{"compound": "C on Si's site near the interface of nitrided SiO2 on the polar faces of 4H-SiC", "system": "6.4 Å into the 4H-SiC from interface 2, the C face, (000-1), of 4H-SiC against nitrided SiO2, at a site bonded to 4 C", "method": "HISS", "remark": "one site in one model; shallow levels aren't counted", "stable net charge throughout the forbidden gap of the 4H polytype of SiC [e]": 0.00}